When the (11-20) surface plane of Cd4NaP3 (space group R-3m, no. 166) (8.6 Å slab) is calculated with TM, the electron affinity is 4.1 eV.